## RbKUO4 in I4mm
HSE06 results
calculated direct band gap: 4.02 eV
calculated fundamental gap including spin–orbit effects: 3.15 eV
calculated minimum direct band gap with spin-orbit coupling: 3.62 eV

## Tl3PaNp2S6 in C2/m
r2SCAN+rVV10 results
site-resolved magnetic moment (Pa): 1.11 μ_B
site-resolved magnetic moment (Np): 3.71 μ_B